Calculated properties

## 3C-silicon carbide, F_C, 3C polytype, charge +2, spin 1/2, about C3v symmetry, nucleus: F with 1 Si at 1.82 Å, part of the defect, 2.35 Å from the atom with the most spin
PBEsol on HSE06 geometries results
remark: probably depends on the cell's size
∫(ρ↑ − ρ↓) dV over the atom's Voronoi cell: 0.041 electrons